Simulation summary

crystal	symmetry	system	functional	result	lab value
SnRuSr2O6	P4/mmm	-	AM05	net spin moment 0.1 Bohr magnetons per atom	-
Y2OSe2	-	two-dimensional crystal, lattice fixed to that of Bi2OSe2	DFT (PBE)	average nearest-neighbour interatomic distance 2.541 Å; height difference Δz between the highest and lowest atoms 11.93 Å; average Y-site bond length (first coordination sphere) 2.610 Å	-
CuAu-ordered InGaP2	P-4m2	-	DFT (PBEsol)	computed band gap 0.9 eV	InGaP2 (phase not stated): band gap = 1.83 eV (p-type layer in tandem cell)
VMnAsP	P3m1	at 1.5 GPa	optB86b-vdW	net spin moment 0.4 Bohr magnetons per atom	-
GaP	-	-	DFT (PBEsol)	formation enthalpy -0.4 eV/atom	formation enthalpy = -24.4 kcal/mol, or -0.529 eV/atom (sphalerite, 298 K, dissociation pressure)
ZrTi2N3	Immm	-	RPBE	electronic density of states near the Fermi level (within about 0.2 eV) 0.427 states/eV per atom	-
Cr4Mn3MgO12	Im-3	-	PBE+U	cell parameter a 7.435 Å	-
Sn2Ag3Ni3	Pm	-	r2SCAN meta-GGA	computed band gap 0.0 eV	-